According to rev-vdW-DF2, Ni(CH3N(CH2)CH2CH2N(CH3)CH3)Cl2* on Al-terminated Ni2Al3(10-11) has an internal Ni-N bond length of the adsorbate of 2.19 Å and a longest Ni–Cl bond in the adsorbed species of 2.57 Å.